Calculated properties

According to PBEsol on HSE06 geometries, the Ca-Zn pair (Ca_Al–Zn_Al) in wurtzite AlN in P63mc (charge +1, spin 3/2, about Cs symmetry, nucleus: Al with 4 N at 1.85 to 1.95 Å, 1.95 Å from the atom with the most spin, mean of 2 alike) (remark: a state with opposed spins is lower; the ground state is unsure; the isotropic part lacks core polarization) has an isotropic ²⁷Al hyperfine coupling a of -5.68 MHz and an axial ²⁷Al hyperfine coupling b (A∥ = a + 2b) of 0.16 MHz.